Simulation summary

Compound, Symmetry, Case, Theory, Remark, Relative energy taking the P3m1 atomic ordering with 25% unlike-species pairs as zero [meV atom⁻¹]
In2NP, P3m1, P3m1 order with 12% unlike pairs, DFT-PBEsol, -, -9.853
ordered GaP₀.₅Sb₀.₅, "P3m1, No. 156", "P3m1 ordering, 38% unlike pairs", DFT (r2SCAN), -, 1.738
ordered Ga₀.₅Al₀.₅N, "P3m1, No. 156", "P3m1 ordering, 38% unlike pairs", DFT (r2SCAN), -, 0.512
Ti₂Si₂MoC₅, "P3m1, No. 156", "P3m1 ordering, 12% unlike pairs", HSE12, doubtful: it includes the strain energy of another functional's geometry, 19.19
ordered Cd₀.₆₂₅Hg₀.₃₇₅S, "P3m1, No. 156", "P3m1 ordering, 12% unlike pairs", PET-OMat-S (machine-learned potential), -, -0.536